r²SCAN+rVV10 gives hexagonal NbHgHS2 (P-6m2, #187) a formation energy of -0.78 eV per atom.
HSE06 gives rhombohedral Cd3SrO4 (R-3c, #167) a formation energy of -1.43 eV per atom.
vdW-DF-cx predicts that CdI2-type RhTe2 has a formation energy of -0.38 eV per atom.
rev-vdW-DF2 gives tetragonal BaMgO4 (P4/mmm, #123) a formation energy of -1.74 eV per atom.
r2SCAN predicts that Nb3Cu (P4/nmm) has a formation energy of 0.03 eV per atom.
r²SCAN+U predicts that MnFe2TcO6 (R3) has a formation energy of -1.78 eV per atom.
HSE06 predicts that Mg6ZrS8 (P-3m1) has a formation energy of -1.57 eV per atom.
r²SCAN+rVV10 predicts that Y3Se4 (C2/m) has a formation energy of -2.18 eV per atom.
HSE06 predicts that CsTlZnSiTe4 (Fdd2) has a formation energy of -0.55 eV per atom.
r²SCAN+rVV10 predicts that trigonal SrLi2SiTe4 (P3_121, #152) has a formation energy of -0.96 eV per atom.
r2SCAN gives WC-type ZrTe a formation energy of -1.03 eV per atom.
r²SCAN+U predicts that La2Cu2O5 (Pnma) has a formation energy of -2.42 eV per atom.
r²SCANh predicts that 2H-SiC has a formation energy of -0.31 eV per atom. In experiments on SiC (cubic, beta, F-43m), the formation enthalpy is -65.3 kJ/mol, or -0.338 eV/atom (298.15 K).
r²SCANh gives orthorhombic AlHgSbTe (Pmm2, #25) a formation energy of -0.24 eV per atom.
HSE06 predicts that monoclinic NbTi3Zr2CsO13 (P2_1/m, #11) has a formation energy of -3.10 eV per atom.
r2SCAN gives rhombohedral SnBi2AgTlS5 (R3m, #160) a formation energy of -0.40 eV per atom.
HSE06+D3 gives monoclinic Al4P6S18 (C2, #5) a formation energy of -0.63 eV per atom.
r2SCAN gives orthorhombic Al2Zn10La (Fmmm, #69) a formation energy of -0.20 eV per atom.
r²SCAN+rVV10 predicts that orthorhombic InBiS2 (Pnma, #62) (NSP calculation) has a formation energy of -0.46 eV per atom.
r2SCAN predicts that cubic InI (Fm-3m, #225) has a formation energy of -0.51 eV per atom. In experiments on InI (Cmcm), the formation enthalpy is -116 kJ/mol (298 K).
r2SCAN gives rhombohedral Ti4Ge2N7 (R3m, #160) a formation energy of -1.04 eV per atom.
HSE06 predicts that Li2Cd(CN2)2 (P-3m1) has a formation energy of -0.33 eV per atom.
r²SCAN+rVV10 gives orthorhombic MnBa2Te6 (Amm2, #38) a formation energy of -1.01 eV per atom.
r2SCAN gives HfAl3 (I4/mmm) a formation energy of -0.43 eV per atom.
r2SCAN gives monoclinic Ti5Mg2N7 (C2/m, #12) a formation energy of -1.74 eV per atom.
r2SCAN gives tetragonal Be12BC5 (P4/mmm, #123) a formation energy of -0.22 eV per atom.
HSE06 gives orthorhombic WLuB4 (Pbam, #55) a formation energy of -0.63 eV per atom.
r²SCAN+U predicts that monoclinic Ta2CuO6 (C2/m, #12) has a formation energy of -2.56 eV per atom.
r2SCAN predicts that LaSeS (P21/c) has a formation energy of -2.10 eV per atom.
rev-vdW-DF2 predicts that ferruccite (NaBF4) (Cmcm, #63) has a formation energy of -3.03 eV per atom. In experiments on it, the formation enthalpy is -1844.7 kJ/mol (298 K).
r2SCAN predicts that orthorhombic SnHgCu2Te2I2 (Pmma, #51) has a formation energy of -0.17 eV per atom.
r2SCAN gives NaRuO3 (Pnma) a formation energy of -1.38 eV per atom.